Calculated properties

cubic Ge3P4 (space group P-43m), temperature: 800, grain: 20
functional: hybrid DFT (HSE06)
lattice thermal conductivity in its best direction at 800 K by the Boltzmann equation in HSE06: 8.58 W/(m K)
mean lattice thermal conductivity with one isotope of each element at 800 K by the Boltzmann equation in HSE06: 9.07 W/(m K)
share of the heat-carrying phonons' scattering that is by four-phonon collisions at 800 K by the Boltzmann equation in HSE06: 17.6 %
free path beyond which half of the heat is carried at 800 K by the Boltzmann equation in HSE06: 31.3 nm
lattice thermal conductivity along a at 800 K by the Boltzmann equation in HSE06: 8.58 W/(m K)
lattice thermal conductivity along b at 800 K by the Boltzmann equation in HSE06: 8.58 W/(m K)